Calculated properties

SrHOI [P63mc], (11-20) facet, thickness t = 8.4 Å | HISS | electron affinity: 1.67 eV
LaAuO [R-3m], (11-20) surface, 10.1 Å film | GGA-PBEsol | electron affinity: 2.89 eV
CsC2N5 [C2/c], (001) facet, thickness t = 6.0 Å | DFT-LDA | electron affinity: 2.20 eV
Pb3Se2Te [P-3m1], (10-10) facet, thickness t = 11.4 Å | GGA-PBEsol | electron affinity: 4.08 eV
K2BF6 [Cm], (010) surface, 10.4 Å film | HSE | electron affinity: 7.11 eV
CuAsSe2, film, in (100) orientation,, ~8 Å thick, indexed on the ordered crystal's axes | HISS | electron affinity: 4.53 eV
Hg2CdSe2Te [Cmc21], (110) facet, thickness t = 19.8 Å | SOGGA | electron affinity: 4.79 eV
perovskite HfBaS3, (001) facet, thickness t = 6.9 Å | r²SCAN (remark: doubtful: the cells may differ in a second way, such as a distortion that only some of them made, so their differences needn't come from the stated change) | electron affinity: 4.05 eV
LaCu2InO4 [P-3m1], (11-20) surface, 7.2 Å film | HSE12s+SOC | electron affinity: 2.85 eV
InCuS2 [Pnma], (110) facet, thickness t = 9.2 Å | N12 | electron affinity: 4.56 eV [expt.: InCuS2 (chalcopyrite, I-42d): electron affinity = 4.04 eV]
CdCl2-type CoCl2 [R-3m], sheet, 1 layer | r²SCAN+rVV10 | electron affinity: 5.39 eV
In5PAs2Sb2 [Imm2], (100) facet, thickness t = 4.4 Å | HISS+SOC | electron affinity: 3.44 eV
Ag2CaSiSe4 [I222], (100) facet, thickness t = 10.6 Å | HISS | electron affinity: 4.22 eV
RbGdO2 [R-3m], (11-20) surface, 5.3 Å film | r²SCAN | electron affinity: 1.27 eV
RhInF6 [C2/m], ultrathin sheet, number of layers: 3 | r²SCAN-L | electron affinity: 5.43 eV
CoCa2TeO6 [P21/c], (010) facet, thickness t = 11.2 Å | rMS-RPBEl | electron affinity: 4.38 eV